formula	symmetry	system	theory	remark	result
β-gallium oxide	C2/m	substitutional selenium impurity at the oxygen site ($\mathrm{Se_{O}}$), charge +3, spin 1/2, on the O site with 3 Ga at a mean 1.91 Å, about C1 symmetry, nucleus: Ga with 4 O at 1.81 to 1.89 Å, 3.1 Å from the atom with the most spin	PBEsol on HSE06 geometries	this charge is never the stable one; the sign means little, as η is near 1	nuclear quadrupole coupling constant (NQCC) of gallium-69 14.3 MHz
wurtzite GaN	P63mc	Mn on Ga's site next to S on N's site, charge +1, spin 2, about Cs symmetry, nucleus: Ga with 4 N at 1.93 to 1.96 Å, 3.28 Å from the atom with the most spin, mean of 2 alike	r2SCAN on HSE06 geometries	-	nuclear quadrupole coupling constant (NQCC) of gallium-69 -5.82 MHz; spin-up minus spin-down electron count in the atom's Voronoi cell 0.012 electrons